NbC [No. 225]; r²SCAN; mean net atomic charge of Nb from Bader (QTAIM) analysis 1.85 e; mean net atomic charge of C from Bader (QTAIM) analysis -1.85 e
the (40-41) twin boundary in WC-type TaN; r²SCAN (remark: a lower structure may exist); distance from the centre of the largest interstitial void to the nearest atomic nucleus 2.18 Å
amorphous In-Ga-Zn-O (In:Ga:Zn = 1:1:2), O atom (bonded to 1 Ga and 2 Zn; 3.22 Å from the defect) at interstitial H (charge +1; as a hydroxyl; nearest metals Ga at 2.4 Å, Ga at 2.6 Å, In at 2.8 Å, Zn at 3.1 Å and In at 3.3 Å); HSE06 on r²SCAN geometries (remark: such values missed their lab check; a learned potential made the glass); nuclear quadrupole coupling constant C_Q of ¹⁷O 4.65 MHz
CuZr2Ge4 [No. 63], r2SCAN-optimized geometry with lattice parameters c < a < b; GGA-PBEsol; average Fermi velocity 5.55 ×10⁵ m/s
Ca and Hf co-doped wurtzite AlN (16.7% and 16.7% of cation sites, respectively), (0001) film, -2% epitaxial strain, one Al32Ca8Hf8N48 SQS supercell; r²SCAN+rVV10; mean Born effective charge of Al, ⊥ c 2.62 e; mean c-axis Born effective charge of Al 2.72 e; mean Born effective charge of Ca, ⊥ c 2.21 e; mean c-axis Born effective charge of Ca 2.23 e; mean Born effective charge of Hf, ⊥ c 3.53 e; mean c-axis Born effective charge of Hf 3.71 e
O–Ti pair (neutral atoms, isolated), energy: CM frame, scattering: classical, potential: repulsive part, state: lowest found; scalar-relativistic PBE0 (remark: not checked against measurements); momentum-transfer cross section at 100 eV 1.97 Å²; momentum-transfer cross section at 300 eV 1.19 Å²; momentum-transfer cross section at 1000 eV 0.572 Å²; momentum-transfer cross section at 3000 eV 0.233 Å²
amorphous form of Ga2O3, Ga atom (bonded to 6 O; 2.67 Å from the defect) at interstitial H (charge +1; as a hydroxyl; nearest metals Ga at 2.5 Å, Ga at 2.7 Å, Ga at 2.8 Å, Ga at 2.8 Å and Ga at 2.8 Å); r²SCAN (remark: such values missed their lab check; a learned potential made the glass); ⁷¹Ga quadrupolar coupling constant C_Q -13.0 MHz; asymmetry ηQ of the quadrupole coupling tensor 0.17
amorphous form of In2O3, O atom (bonded to 4 In; 2.90 Å from the defect) at an O vacancy holding one H (charge +1; as H on metal; the missing O was bonded to 3 In; nearest metals In at 2.2 Å, In at 2.2 Å, In at 2.3 Å, In at 3.8 Å and In at 3.8 Å); r²SCAN (remark: such values missed their lab check; a learned potential made the glass); nuclear quadrupole coupling constant C_Q of ¹⁷O -2.08 MHz; asymmetry ηQ of the quadrupole coupling tensor 0.17
α-GeTe, Al_i; r²SCAN+rVV10 with HSE06 band edges (remark: a charge may not be stable; a lower state may be missing; spin-orbit coupling matters here, and is left out; this method missed its lab check); (+1/+3) transition level above the valence band 0.16 eV; (+1/+3) transition level below the conduction band 0.56 eV
HF2⁻-induced splitting of SiHF2-GeH3 (SiGe model cluster) at its Si–Ge bond under aqueous conditions, associative pathway, 3 additional explicit waters, etchant concentration 1 mol/L; PBE0-D3(BJ)/SMD//B3LYP-D4 (remark: this method missed its lab check; ωB97M-V's barriers for Ge and SiGe are far above those from measured etch rates); Gibbs free energy barrier at 25 °C (largest rise from the reactants or any preceding minimum) 40.7 kJ/mol; per-bond log10 TST rate (rate in s⁻¹) for 1 M etchant at T = 25 °C 5.7
wurtzite AlN with Y on 16.7% of the cation sites, (0001) film at -3% biaxial strain, one quasi-random Al40Y8N48 cell; GGA-PBEsol (remark: not checked against measurements); longitudinal sound velocity v33^D 9.43 km s⁻¹
amorphous In-Ga-Zn-O (In:Ga:Zn = 3:1:2), In atom (bonded to 6 O at 2.09 to 2.28 Å), pristine, quenched model 3; r²SCAN (remark: such values missed their lab check, which had only other elements; a learned potential made the glass); C_Q(¹¹⁵In) -147 MHz; asymmetry ηQ of the quadrupole coupling tensor 0.57
amorphous SiO2 surface with an OH density of 4.1 nm⁻², reaction O-H* + SiH3(NSi2H6) → O-SiH3* + disilazane, 1.45 nm² periodic slab model; rev-vdW-DF2//r²SCAN+rVV10 (remark: r2SCAN+rVV10 missed its lab check on barriers; one patch of a glass that a learned potential made; the slab has a lower form); activation energy from the adsorbed state 0.52 eV; ETS − E(separated reactants) -0.15 eV
ionizing collision of an electron with a free MnOBr molecule producing MnO + Br⁺ + 2e; ωB97M-V//ωB97X-D3(BJ) (remark: not checked against measurements; spin-contaminated); thermochemical reaction threshold ΔE(0 K) 14.91 eV
Hf0.5Zr0.5O2 (polar orthorhombic Pca2₁) doped with Yb on 6.25% of the cation sublattice and charge-balanced by vacancies on 1.56% of O sites, cell and ions relaxed to zero stress, single Hf15Zr15Yb2O63 SQS cell; HSE (remark: not checked against measurements; 4f levels left out); theoretical VBM–CBM gap (counting any defect levels) 4.98 eV
amorphous InGaZnO4 of low density (4.75 g/cm³), O atom (bonded to 2 In, 1 Ga and 1 Zn at 1.94 to 2.27 Å), defect-free, quenched sample 7; r²SCAN with semicore states (remark: such values missed their lab check; a learned potential made the glass; the sign means little, as η is near 1); nuclear quadrupole coupling constant C_Q of ¹⁷O 2.53 MHz
CH3N(CH)CH2CH(CH3)O adsorbed on the Ni (111) facet; rev-vdW-DF2; intra-adsorbate C–O bond length 1.43 Å
Ru [P63/mmc], slip by 1/3[-12-10] on (10-10), under 2% compressive biaxial strain in the plane; LDA on r²SCAN geometries (remark: not checked against measurements); unstable stacking fault energy γ_usf with relaxation only normal to the slip plane 1131 mJ/m²
Cs–La pair (neutral atoms, isolated), lowest electronic state located, positive if the negative end points away from La; scalar-relativistic r²SCAN; dipole moment at a separation of 2.4 Å -2.00 D; dipole moment at a separation of 2.6 Å -3.19 D; dipole moment at a separation of 2.8 Å -3.60 D; dipole moment at a separation of 3 Å -4.34 D; dipole moment at a separation of 3.25 Å -6.18 D
CH3NH(ads) → CH3N(ads) + H(ads) on Si-terminated tetragonal WSi2(112); rev-vdW-DF2 (remark: the surface itself rearranges); transition-state N–H bond length for the bond being broken 1.55 Å; absolute value of the transition-state imaginary frequency, frozen slab 1192 cm^-1; net Bader charge on the adsorbate in the activated complex -1.20 e; zero-point energy correction to the forward activation energy -0.18 eV
amorphous GeS2 network, one He atom, at one supercell's bottleneck, ringed by 9 Ge and 9 S atoms and centred 2.38 Å from the nearest atom of the empty host, with a closest He–S contact of 2.76 Å; transition-state theory on r²SCAN+rVV10 (remark: not checked against measurements; a learned potential made the glass; uncertain by an order of magnitude or more; a real film may be far more permeable); log_10 of the 25 °C dilute-gas permeability through that cell, expressed in mol s⁻¹ m⁻¹ Pa⁻¹ -17.7; log_10 of the 200 °C dilute-gas permeability through that cell, expressed in mol s⁻¹ m⁻¹ Pa⁻¹ -15.9; log_10 of the 400 °C dilute-gas permeability through that cell, expressed in mol s⁻¹ m⁻¹ Pa⁻¹ -15.0
Si–Sn pair (neutral atoms, isolated), lowest electronic state located, positive if the negative end points away from Sn; scalar-relativistic r²SCAN; dipole moment at a separation of 1.3 Å 0.22 D; dipole moment at a separation of 1.4 Å 0.33 D; dipole moment at a separation of 1.5 Å 0.43 D; dipole moment at a separation of 1.6 Å 0.53 D; dipole moment at a separation of 1.8 Å 0.69 D; dipole moment at a separation of 2 Å 0.63 D
amorphous Ta2O5 network, one H2 molecule, deepest energy well in a single cell, centered 2.4 Å from the closest atom of the undisturbed matrix, with a closest contact of 2.21 Å between H and O; r²SCAN+rVV10 (remark: not checked against measurements; a learned potential made the glass); energy of solution from the gas phase (negative if energetically favourable) 0.04 eV; zero-point energy correction to the solution energy 0.12 eV
Cl adatom on GaN(0001) with 3/4 of the top-layer Ga atoms capped by NH2 and 1/4 by NH3, 0.95/nm² coverage; rev-vdW-DF2//r²SCAN+rVV10 (remark: not checked against measurements; the slab has an unscreened polarization field); E_slab+ads − E_slab − E_ads,free -1.33 eV; adsorption energy referenced to half a gas-phase Cl2 molecule 0.09 eV
dissociation of adsorbed Al(N(CH3)2)3 into adsorbed Al(N(CH3)2)2 and N(CH3)2 on Al/Ni-terminated NiAl(110); harmonic transition-state theory on rev-vdW-DF2 (remark: this method missed its lab check on barriers); log10(kf/s⁻¹) at 200 °C 6.1; log10(kf/s⁻¹) at 300 °C 7.3; log10(kf/s⁻¹) at 400 °C 8.2; log10 of the reverse reaction rate per site in s⁻¹ at unit coverages and 300 °C 10.2; reactive sticking coefficient at 300 °C (log10) 0.0
the gas-phase dissociation HfCp(NH2)3⁺ → HfCp(NH2)2 + NH2⁺; ωB97M-V//ωB97X-D3(BJ) (remark: not checked against measurements); D(0 K) 7.61 eV
oxygen atom at a regular site near the amorphous HfO2/amorphous In2O3 interface, 1.3 Å into the amorphous In2O3 from interface 1, total charge +1, reaction: O-H → H on another O, sought towards the channel's middle; HISS + transition-state theory with a kT/h prefactor (remark: one path at one site in one model; not checked against measurements); common logarithm of the zero-point-corrected back-reaction rate in s⁻¹ at 125 °C 7.3; common logarithm of the zero-point-corrected back-reaction rate in s⁻¹ at 400 °C 9.8
dissociative electron attachment to gas-phase GeCl2(PH3) producing GeCl2⁻ and PH3; ωB97M-V//ωB97X-D3(BJ) (remark: not checked against measurements); thermochemical reaction threshold ΔE(0 K) -1.08 eV
Be and Hf co-doped wurtzite AlN (12.5% and 12.5% of cation sites, respectively), single-domain, fully relaxed Al36Be6Hf6N48 supercell, one special quasi-random structure; GGA-PBEsol (remark: not checked against measurements); stress-form piezoelectric constant (e33) 2.55 C m⁻²; stress-form piezoelectric constant (e31) -0.79 C m⁻²; stress-form piezoelectric constant (e15) -0.24 C m⁻²; effective e31 of a clamped film -2.03 C m⁻²
amorphous In-Ga-Zn-O (In:Ga:Zn = 2:1:2), Ga atom (bonded to 4 O; 2.49 Å from the defect) at interstitial H (charge -1; as H on metal; nearest metals Zn at 1.6 Å, In at 2.1 Å, Zn at 2.5 Å, Ga at 2.5 Å and Zn at 3.2 Å); HSE06 on r²SCAN geometries (remark: such values missed their lab check; a learned potential made the glass; usually not the lowest form at this charge; includes a lasting rearrangement of the glass); ⁷¹Ga quadrupolar coupling constant C_Q -23.6 MHz
Si–N bond cleavage in the silicon oxynitride cluster model Si(OSiH3)3-NHSiH3 by OH⁻ in aqueous solution, associative pathway, 3 additional explicit waters, etchant concentration 1 mol/L; LC-ωPBE-D3(BJ)/SMD//B3LYP-D4 (remark: this method missed its lab check); ΔG of the reactant complex vs. separated reactants (25 °C) 36.6 kJ/mol; Gibbs free energy of the first transition state (Si-O bond formation) relative to the separated reactants at 25 °C 48.9 kJ/mol; ΔG(INT1, adduct) at 25 °C relative to separated reactants 4.0 kJ/mol; Gibbs energy ΔG of transition state 2 (transfer of hydrogen) relative to the infinitely separated reactants at 25 °C 41.4 kJ/mol; ΔG(IM2) relative to isolated reactants (adduct, T = 25 °C) 30.2 kJ/mol; free energy of the product complex with respect to the isolated reactants at 25 °C -31.8 kJ/mol
product adduct in the gas-phase ligand-exchange reaction of SiHCl3 with AlH(CH3)2 to give SiH2Cl2 and Al(CH3)2Cl, multiplicity = 1; PW6B95-D3(BJ)//ωB97X-D3(BJ) (remark: not checked against measurements); H_rel (298 K, separated reactants as zero) -112.8 kJ/mol